Computed values

With r²SCAN-D4/SMD//B3LYP-D4 with no outer waters, we obtain for 1:1 complex formation in water (Si(OH)₄ + C₂H₂O₄ ⇄ Si(C₂HO₄)(OH)₃(H₂O)) (ligand, in any protonation state: oxalate) (remark: not checked against measurements, and ωB97M-V/SMD's mean absolute error on binding constants is 8.1 log units) a log10 of the equilibrium constant at 25 °C of -7.4.
With r²SCAN-D4/SMD//B3LYP-D4 with no outer waters, we obtain for the complexation of aqueous [CrO₂(OH)₂] by HF to form [CrO₂F(OH)] with loss of H₂O (remark: not checked against measurements, and ωB97M-V/SMD's mean absolute error on binding constants is 8.1 log units) a log10 of the equilibrium constant at 25 °C of 1.6.
With PBE0-D3(BJ)/SMD//B3LYP-D4 with no outer waters, we obtain for the complexation of aqueous [Ge(C₂H₃O₂)(OH)₃(H₂O)] by C₂H₄O₂ to form [Ge(C₂H₃O₂)(C₂H₄O₂)(OH)₃] with loss of H₂O (ligand, in any protonation state: acetate) (remark: not checked against measurements, and ωB97M-V/SMD's mean absolute error on binding constants is 8.1 log units) a log10 of the equilibrium constant at 25 °C of 0.5.
Calculations on 1:1 complex formation in water (Zr(H₃SiO₄)(OH)₃(H₂O)₂ + H₄SiO₄ ⇄ Zr(H₃SiO₄)₂(OH)₂(H₂O)₃) (ligand, in any protonation state: silicate) with ωB97M-V/SMD//B3LYP-D4 with 12 explicit outer waters (remark: not checked against measurements, and ωB97M-V/SMD's mean absolute error on binding constants is 1.8 log units) yield a log10 of the equilibrium constant at 25 °C of 1.5 and a standard Gibbs energy of reaction at 25 °C of -8.3 kJ/mol.
Calculations on the complexation of aqueous [MoO₂(OH)₂(H₂O)] by H₂O₂ to form [MoO₂(O₂)(H₂O)₂] with loss of H₂O (ligand, in any protonation state: peroxide) with r²SCAN-D4/SMD//B3LYP-D4 with no outer waters (remark: not checked against measurements, and ωB97M-V/SMD's mean absolute error on binding constants is 8.1 log units) yield a log10 of the equilibrium constant at 25 °C of 2.7.
With PBE0-D3(BJ)/SMD//B3LYP-D4 with 12 explicit outer waters, we obtain for the aqueous equilibrium [Ru(OH)4(H2O)2] + H2O2 ⇌ [Ru(HO2)(OH)3(H2O)2] + H2O (ligand, in any protonation state: peroxide) (remark: not checked against measurements, and ωB97M-V/SMD's mean absolute error on binding constants is 1.8 log units) a log10 of the equilibrium constant at 25 °C of 2.6.
With ωB97M-V/C-PCM//B3LYP-D4 with no outer waters, we obtain for the reaction [Hf(OH)₂(H₂O)₆]²⁺ + C₄H₆O₆ ⇌ [Hf(C₄H₄O₆)(H₂O)₆]²⁺ + 2 H₂O in aqueous solution (ligand, in any protonation state: L-tartrate) (remark: not checked against measurements, and ωB97M-V/SMD's mean absolute error on binding constants is 8.1 log units) a log10 of the equilibrium constant at 25 °C of 5.0.
With r²SCAN-D4/SMD//B3LYP-D4 with 12 explicit outer waters, we obtain for the complexation of aqueous [B(OH)₃] by C₂H₂O₄ to form [B(C₂O₄)(OH)(H₂O)] with loss of H₂O (ligand, in any protonation state: oxalate) (remark: not checked against measurements, and ωB97M-V/SMD's mean absolute error on binding constants is 1.8 log units; a species often fell apart among outer waters) a log10 of the equilibrium constant at 25 °C of 1.1.
Calculations on [HfF₄(OH)₂]²⁻ + HF ⇌ [HfF₅(OH)]²⁻ + H₂O in water with r²SCAN-D4/SMD//B3LYP-D4 with 12 explicit outer waters (remark: not checked against measurements, and ωB97M-V/SMD's mean absolute error on binding constants is 1.8 log units) yield a log10 of the equilibrium constant at 25 °C of 6.2.
With r²SCAN-D4/SMD//B3LYP-D4 with no outer waters, we obtain for the complexation of aqueous [Hf(OH)₄(H₂O)₂] by C₃H₄O₄ to form [Hf(C₃H₂O₄)(OH)₂(H₂O)₃] with loss of H₂O (ligand, in any protonation state: malonate) (remark: not checked against measurements, and ωB97M-V/SMD's mean absolute error on binding constants is 8.1 log units) a log10 of the equilibrium constant at 25 °C of 9.3.
With PBE0-D3(BJ)/SMD//B3LYP-D4 with 12 explicit outer waters, we obtain for the complexation of aqueous [As(OH)₃] by C₂H₂O₄ to form [As(C₂O₄)(OH)(H₂O)] with loss of H₂O (ligand, in any protonation state: oxalate) (remark: not checked against measurements, and ωB97M-V/SMD's mean absolute error on binding constants is 1.8 log units; a structure keeps a stray imaginary mode) a log10 of the equilibrium constant at 25 °C of -4.5.
Calculations on the reaction [TaO(OH)₃(H₂O)₂] + C₇H₅NO₄ ⇌ [Ta(C₇H₃NO₄)(OH)₃(H₂O)] + 2 H₂O in aqueous solution (ligand, in any protonation state: dipicolinate) with ωB97M-V/SMD//B3LYP-D4 with no outer waters (remark: not checked against measurements, and ωB97M-V/SMD's mean absolute error on binding constants is 8.1 log units) yield a log10 of the equilibrium constant at 25 °C of 15.1 and a standard Gibbs energy of reaction at 25 °C of -86.1 kJ/mol.
With ωB97M-V/C-PCM//B3LYP-D4 with no outer waters, we obtain for the reaction [Zr(OH)₄(H₂O)₂] + C₄H₆O₆ ⇌ [Zr(C₄H₃O₆)(OH)(H₂O)₃] + 2 H₂O in aqueous solution (ligand, in any protonation state: L-tartrate) (remark: not checked against measurements, and ωB97M-V/SMD's mean absolute error on binding constants is 8.1 log units) a log10 of the equilibrium constant at 25 °C of 10.5.
Calculations on aqueous-phase ligand substitution ([VO₂(OH)₂]⁻ + Cl⁻ + H⁺ ⇄ [VO₂Cl(OH)]⁻ + H₂O) with LC-ωPBE-D3(BJ)/SMD//B3LYP-D4 with no outer waters and a literature proton hydration energy (remark: not checked against measurements, and ωB97M-V/SMD's mean absolute error on binding constants is 8.1 log units) yield a log10 of the equilibrium constant at 25 °C of 10.2.
Calculations on the ligand exchange [TaO(OH)₃(H₂O)₂] + C₂F₃O₂⁻ + H⁺ → [Ta(C₂F₃O₂)(OH)₄(H₂O)] + H₂O in water (ligand, in any protonation state: trifluoroacetate) with LC-ωPBE-D3(BJ)/SMD//B3LYP-D4 with no outer waters and a literature proton hydration energy (remark: not checked against measurements, and ωB97M-V/SMD's mean absolute error on binding constants is 8.1 log units) yield a log10 of the equilibrium constant at 25 °C of 7.6.
With PBE0-D3(BJ)/SMD//B3LYP-D4 with no outer waters and a literature proton hydration energy, we obtain for the aqueous equilibrium [WO4]²⁻ + Cl⁻ + H2O + H⁺ ⇌ [WO2Cl(OH)3]²⁻ (remark: not checked against measurements, and ωB97M-V/SMD's mean absolute error on binding constants is 8.1 log units) a log10 of the equilibrium constant at 25 °C of 4.6.
Calculations on the aqueous equilibrium [Ti(C2H4NO2)(OH)3(H2O)] + C2H5NO2 ⇌ [Ti(C2H4NO2)2(OH)2] + 2 H2O (ligand, in any protonation state: glycinate) with PBE0-D3(BJ)/SMD//B3LYP-D4 with 12 explicit outer waters (remark: not checked against measurements, and ωB97M-V/SMD's mean absolute error on binding constants is 1.8 log units) yield a log10 of the equilibrium constant at 25 °C of -1.1.
Calculations on [MoO₂(O₂)₂]²⁻ + H₂O₂ ⇌ [MoO(O₂)₃]²⁻ + H₂O in water (ligand, in any protonation state: peroxide) with r²SCAN-D4/SMD//B3LYP-D4 with no outer waters (remark: not checked against measurements, and ωB97M-V/SMD's mean absolute error on binding constants is 8.1 log units) yield a log10 of the equilibrium constant at 25 °C of 3.7.
Calculations on the complexation of aqueous [As(OH)₃] by C₂H₅NO₂ to form [As(C₂H₄NO₂)(OH)₂] with loss of H₂O (ligand, in any protonation state: glycinate) with ωB97M-V/SMD//B3LYP-D4 with no outer waters (remark: not checked against measurements, and ωB97M-V/SMD's mean absolute error on binding constants is 8.1 log units) yield a log10 of the equilibrium constant at 25 °C of -6.5 and a standard Gibbs energy of reaction at 25 °C of 36.9 kJ/mol.
With ωB97M-V/SMD//B3LYP-D4 with 12 explicit outer waters plus a DLPNO-CCSD(T) correction found without them, we obtain for [CrO₃(OH)]⁻ + HF = [CrO₃F]⁻ + H₂O (aqueous) (remark: not checked against measurements, and ωB97M-V/SMD's mean absolute error on binding constants is 1.8 log units; a large T1 diagnostic) a log10 of the equilibrium constant at 25 °C of 0.9.
With PBE0-D3(BJ)/SMD//B3LYP-D4 with no outer waters, we obtain for [Sb(OH)₄]⁻ + H₃PO₄ = [Sb(HPO₄)(OH)₂(H₂O)]⁻ + H₂O (aqueous) (ligand, in any protonation state: phosphate) (remark: not checked against measurements, and ωB97M-V/SMD's mean absolute error on binding constants is 8.1 log units) a log10 of the equilibrium constant at 25 °C of 15.0.
With PBE0-D3(BJ)/SMD//B3LYP-D4 with 12 explicit outer waters, we obtain for the complexation of aqueous [TaO(OH)₃(H₂O)₂] by C₄H₆O₄ to form [TaO(C₄H₅O₄)(OH)₂(H₂O)₂] with loss of H₂O (ligand, in any protonation state: succinate) (remark: not checked against measurements, and ωB97M-V/SMD's mean absolute error on binding constants is 1.8 log units) a log10 of the equilibrium constant at 25 °C of 2.6.
Calculations on the reaction [Ti(OH)₄(H₂O)₂] + C₅H₈O₂ ⇌ [Ti(C₅H₇O₂)(OH)₃(H₂O)] + 2 H₂O in aqueous solution (ligand, in any protonation state: acetylacetonate) with ωB97M-V/SMD//B3LYP-D4 with no outer waters (remark: not checked against measurements, and ωB97M-V/SMD's mean absolute error on binding constants is 8.1 log units) yield a log10 of the equilibrium constant at 25 °C of 8.3 and a standard Gibbs energy of reaction at 25 °C of -47.3 kJ/mol.
With r²SCAN-D4/SMD//B3LYP-D4 with 12 explicit outer waters, we obtain for the aqueous equilibrium [CrOF4(OH)]⁻ + HF ⇌ [CrOF5]⁻ + H2O (remark: not checked against measurements, and ωB97M-V/SMD's mean absolute error on binding constants is 1.8 log units; a relaxation didn't converge; a species often fell apart among outer waters) a log10 of the equilibrium constant at 25 °C of -4.3.